Simulation summary

- wurtzite GaN in P63mc, B on Ga's site next to a vacancy of Ga, charge -1, spin 1, about C1 symmetry, nucleus: Ga with 4 N at 1.92 to 1.95 Å, 3.98 Å from the atom with the most spin: r2SCAN on HSE06 geometries (remark: the sign means little, as η is near 1) ⁶⁹Ga nuclear quadrupole coupling eQV_zz/h -9.56 MHz
- adsorbate-free Mo (110) facet, C atom (bonded to H, 2 C and Mo, and to 2 Mo of the surface) of intact adsorbed Mo(C6H6)2, adsorbed at a surface density of 0.89 × 10¹⁴ per cm²: RPBE ΔSCF on r2SCAN+rVV10 geometries (remark: its lab check passed, but had no case like this; partly dissociated, with a bond stretched by over 18%; at best metastable, as a reacted form is lower) binding energy of the C 1s photoemission line (zero at the Fermi level, calibrated using one measured line) 284.93 eV
- amorphous multicomponent oxide with In, Ga and Zn cations in a mole ratio of 1:1:2, O atom (bonded to 1 Ga and 2 Zn; 2.15 Å from the defect) at interstitial H (charge -1; as a hydroxyl; nearest metals Zn at 2.3 Å, Zn at 2.4 Å, In at 2.5 Å, Zn at 2.8 Å and Zn at 3.1 Å): HSE06 on r2SCAN geometries (remark: such values missed their lab check; a learned potential made the glass; metals trap two of the electrons, and in HSE06 such forms are almost never as stable as charge +1) ¹⁷O quadrupolar coupling constant C_Q 4.22 MHz
- OH/NH-covered β-Si₃N₄(0001), with 6.0 OH nm⁻² and 6.0 NH nm⁻², HfCl4 adsorbed on a full inhibitor layer of (dimethylamino)trimethylsilane (bound by SiMe3(NMe2) + H* → SiC3H9* + C2H7N; 2.0 per nm²), less one molecule per cell,, supercell area of 1.50 nm²: HSE06-D3(BJ)//r2SCAN+rVV10 (remark: not checked against measurements; includes a rearrangement of the surface; the slab has a lower form) energy of molecular adsorption, with negative values meaning bound -2.00 eV
- β-Ga₂O₃ in C2/m, #12, Ta_Ga center, lowest-energy configuration for each charge state: r²SCAN (remark: the supercell may bias an open shell's anisotropy; not checked against measurements) dE_f/dε_∥ ((001) biaxial strain, tension positive, charge state +1, EF = E_VBM) -132 meV/%, dE^f/dε under [100] uniaxial tension, charge state +1, EF = EV -2 meV/%
- TiN(111) with a complete NH monolayer at the would-be N positions, Cl atom (in Cl3Hf; bonded to Hf; accepting an H bond from N; one of 3 alike) of the adsorbed product of the step N-H* + HfCl4 → N-HfCl3* + HCl, adsorbed at a surface density of 1.08 × 10¹⁴ per cm²: RPBE ΔSCF on r2SCAN+rVV10 geometries (remark: not checked against measurements; an idealized termination; the product may have lower forms) ΔEB(Cl 2p3/2) relative to Hf-bonded Cl in HfCl₄ gas with the surface's pre-adsorption work function added -5.11 eV
- chlorine substituting for oxygen in amorphous indium zinc oxide with In:Zn = 1:5, EF = EC, relative to ½Cl₂ and ½O₂, O site with Zn neighbors at 1.96, 1.99, 2.01 and 2.09 Å in the pristine host: HSE06 (remark: a learned potential made the glass; not checked against measurements; one site in one model) formation energy in charge state +1 1.53 eV
- vacancy-compensated N-doped tetragonal ZrO₂ (P42/nmc), with N on 3.12% of anion sites and vacancies on 1.56% of O sites, relaxed lattice, Zr₃₂O₆₁N₂ simulation cell: HSE06 on r2SCAN+rVV10 geometries (remark: the same calculation in r2SCAN+rVV10 missed its lab check) energy relative to the polar orthorhombic Pca2_1 phase 18.1 meV per formula unit